Bi3SbO4Br4, ultrathin sheet
functional: DFT-LDA
remark: doubtful
IP: 6.82 eV

boron nitride [P-6m2], ultrathin sheet, 4-layer stack
functional: HSE06 hybrid DFT
remark: doubtful
IP: 6.68 eV

Hf2ZrSe6 [C2/m], ultrathin sheet, 1L
functional: PBE+D3(BJ)
IP: 5.48 eV

LuF3 [P-3m1], (11-20) surface, 5.8 Å film
functional: WC
IP: 7.76 eV

ZrSeTe [R3m], ultrathin sheet, 2-layer stack
functional: PW91
IP: 5.60 eV

Li2CaSiO4 [I-42m], (100) surface, 7.6 Å film
functional: GGA-PBEsol
IP: 6.95 eV

BiSbSeTe2 [R3m], sheet, 3 layers
functional: r2SCAN+rVV10
remark: doubtful
IP: 4.31 eV

Hf3S4Se2 [Cm], ultrathin sheet, 1L
functional: PBE0@PBE
IP: 6.71 eV

rock-salt thallous bromide (001) [Fm-3m], film thickness 10.2 Å
functional: GGA-PBE
IP: 5.49 eV

1T-hafnium(IV) selenide, ultrathin sheet, 4-layer stack
functional: DFT-LDA
IP: 5.66 eV

ordered Si0.5Ge0.5 (11-20) [P3m1], H-capped slab of thickness 7.9 Å
functional: GGA-PBE
IP: 4.63 eV

ordered In0.5Ga0.5P (110) [Pmn2_1], film thickness 10.7 Å
functional: PBE+D3(BJ)
IP: 4.66 eV